First-principles data

When LiRhTe2 (P-3m1) is calculated with r2SCAN+rVV10, the DOS within ~0.2 eV of EF is 0.220 states/eV per atom and the average Fermi velocity is 3.209 10⁵ m/s.